With DFT-HSE06, we obtain for a pair made of Y replacing Al and Y replacing Al in wurtzite aluminium nitride (space group P63mc) (charge -1, spin 1/2, about Cs symmetry, nucleus: N with 3 Al at 1.82 to 1.86 Å and 1 Y at 2.17 Å, 2.17 Å from the atom with the most spin, mean of 2 alike) an isotropic ¹⁴N hyperfine coupling a of 13.3 MHz, an axial ¹⁴N hyperfine coupling b (A∥ = a + 2b) of 0.99 MHz, a quadrupole coupling eQVzz/h of ¹⁴N of -1.31 MHz, a field-gradient asymmetry η of 0.26, a net spin on the atom (in its Voronoi cell) of 0.035 electrons and a net s spin on the atom (in its PAW sphere) of 0.004 electrons.